Calculated properties

rev-vdW-DF2 gives InGa3AlN5 (R3m) a directionally averaged hole effective mass (harmonic mean) of 0.495 m_0.

DFT (PBEsol) predicts that WAlS4 (C2/m) has a V/N of 17.7 Å3/atom.

r2SCAN meta-GGA predicts that Cu2GeS3 (copper germanium sulfide) (Imm2) (+2.4% uniaxial strain along [001], other dimensions held) has a softest optical mode frequency at q = 0 (negative if unstable) of 69.89 1/cm.

HSE06 hybrid DFT predicts that Cu2Al3 (P-3m1) (-1% uniaxial strain along [11-20]) (remark: without LO-TO splitting) has a highest optical phonon frequency at Γ of 348 1/cm.

Tersoff (force field) gives Ge7Si3 (R3m) (+2.4% biaxial strain in the (11-20) plane) a V/N of 22.6 Å3/atom.

r2SCAN+D4 gives Ag4C2S5O (P1) a V/N of 19.4 Å3/atom.

r2SCAN meta-GGA predicts that K3LuTa2O8 (P-3m1) (on the lattice of K3LuV2O8) has a calculated Eg (direct) of 5.133 eV.

PET-OMAD-S+D3(BJ) (machine-learned potential) gives NS2O (P-1) (at 4 GPa) a V/N of 14.1 Å3/atom.

HSE06 hybrid DFT predicts that ScNi2 (Fd-3m) has an average DOS within approximately ±0.2 eV of the Fermi level of 0.454 states/eV per atom.

HSE06 hybrid DFT gives BaSrCaFeSe6 (F-43m) a calculated band gap Eg of 0.00 eV.

PET-OMat-S (machine-learned potential) gives Ba3SrMg2S6 (Cm) an enthalpy of formation of -1.78 eV/atom.

HSE06 hybrid DFT gives Cd3Zn2Se2Te3 (R3m) (+1.5% biaxial strain in the (0001) plane) a calculated band gap Eg of 1.24 eV.